DFT results

La4Pt [I4/m] / r²SCAN+SOC / density of states within about 0.4 eV of the Fermi energy: 1.230 states/eV per atom
MgLa2YCo [P4/mmm] / r2SCAN / density of states within about 0.4 eV of the Fermi energy: 1.112 states/eV per atom
cubic CaPb3 [Pm-3m] / SCAN+rVV10 (remark: doubtful) / density of states within about 0.4 eV of the Fermi energy: 0.481 states/eV per atom
CsRbHgF6 [P3m1], neutral Li interstitial, 27-atom cell / PBEsol / density of states within about 0.4 eV of the Fermi energy: 0.580 states/eV per atom
T′-phase CuLa2O4, Na on the La site, 1 in every 10 substituted / HSE06 / density of states within about 0.4 eV of the Fermi energy: 0.396 states/eV per atom
CuGePSe [R3m], Bi substituting for Se, 1 in 13 / r2SCAN / density of states within about 0.4 eV of the Fermi energy: 0.220 states/eV per atom
hexagonal OsSc6Te2 [P-62m], P on the Te site, 1 in every 6 substituted / HSE06 / density of states within about 0.4 eV of the Fermi energy: 0.610 states/eV per atom
hexagonal MgPdY [P-62m], Cd on the Mg site, 1 in every 9 substituted / r2SCAN / density of states within about 0.4 eV of the Fermi energy: 0.707 states/eV per atom
tetragonal Al3Ir2Rh [P4/mmm], neutral Rh vacancy, 24-atom host supercell / vdW-DF / density of states within about 0.4 eV of the Fermi energy: 0.253 states/eV per atom
trigonal PtSSe [P3m1], neutral antisite Pt on the Se sublattice (site 2 of 3), 36-atom host supercell / rev-vdW-DF2 / density of states within about 0.4 eV of the Fermi energy: 0.195 states/eV per atom
Rh2CuAgAl8 [P-1], neutral Cu-on-Al antisite (site 2 of 4), 24-atom cell / PBEsol / density of states within about 0.4 eV of the Fermi energy: 0.252 states/eV per atom
cubic Co2MnSn [Fm-3m], Li on the Co site, Li doping level: 25% / MS-B86bl / density of states within about 0.4 eV of the Fermi energy: 0.455 states/eV per atom / spin polarisation of the electronic states near the Fermi level: 5.49 % / total spin magnetic moment of the cell: 9.432 Bohr magnetons / maximum spin magnetic moment on a single atom: 3.457 Bohr magnetons
hexagonal Co3Ru7 [P-6m2] / r²SCAN-L / density of states within about 0.4 eV of the Fermi energy: 0.976 states/eV per atom / spin polarisation of the electronic states near the Fermi level: -8.31 % / maximum spin magnetic moment on a single atom: 1.349 Bohr magnetons
tetragonal AlAu4 [I4/m] / WC / density of states within about 0.4 eV of the Fermi energy: 0.274 states/eV per atom
tetragonal AsGeNiZr [P4/nmm], Al on the Ni site, 1 in every 8 substituted / r2SCAN / density of states within about 0.4 eV of the Fermi energy: 0.454 states/eV per atom
orthorhombic CHf4N [Cmmm] / LAK / density of states within about 0.4 eV of the Fermi energy: 0.396 states/eV per atom
trigonal Al5CdCo6Si3 [P31m], well-separated dopants / r²SCAN+rVV10 / density of states within about 0.4 eV of the Fermi energy: 0.598 states/eV per atom
monoclinic Al2As3B3Sb2 [C2], Ge on the Al site (site 2 of 2), 1 in every 10 substituted / HSE12 / density of states within about 0.4 eV of the Fermi energy: 0.166 states/eV per atom
monoclinic Au2In7Sr3 [C2/m], Sn on the In site (7-fold site), 1 in every 21 substituted / PBEsol / density of states within about 0.4 eV of the Fermi energy: 0.409 states/eV per atom
hexagonal Cu3Ga2Y [P6_3/mmc], neutral Cu vacancy (12-fold site), 36-atom host supercell / r2SCAN / density of states within about 0.4 eV of the Fermi energy: 0.419 states/eV per atom
ScTa2Al4 [I4/mmm], Hf substituting for Sc, 1 in 4 / r²SCAN-L / density of states within about 0.4 eV of the Fermi energy: 0.429 states/eV per atom
hexagonal SnTi2 [P6_3/mmc] / MVS (remark: doubtful: the cells may be in different spin or electronic states, so their differences needn't come from the stated change) / density of states within about 0.4 eV of the Fermi energy: 0.667 states/eV per atom
orthorhombic GeMg4Sn3Sr2 [C222], As on the Sn site (4-fold site), 1 in every 9 substituted / PBEsol / density of states within about 0.4 eV of the Fermi energy: 0.269 states/eV per atom
trigonal Se5SnTe5Zr4 [P3m1], neutral Se vacancy (site 2 of 5), 45-atom host supercell / LDA / density of states within about 0.4 eV of the Fermi energy: 0.364 states/eV per atom